The etch step Cl2(g) → Cl (on 2 Au) + Cl (on 3 Au) (Cl2 breaking its Cl-Cl bond) on bare Au(111) (1.16 nm² cell) was studied in r2SCAN+rVV10 (remark: a structure isn't fully relaxed), where its Cl-Cl distance at the transition state, a bond that the reaction breaks equals 2.40 Å and its lower-bound estimate of the imaginary harmonic frequency at the transition state equals 20 cm-1.